DFT results

compound; symmetry; functional; result; lab value
In2NbO3; P1; r2SCAN; "density 6.20 g/cc; decomposition energy ΔE_d (compound minus competing phases) 29 meV/atom; cohesive energy E_c 5.22 eV per atom; DOS at the Fermi level 0.11 per eV per atom"; -
NiO; P6_3/mmc; r2SCAN+U; density 6.72 g/cc; NiO (Fm-3m): density = 6.8 g/cm³ (theoretical density)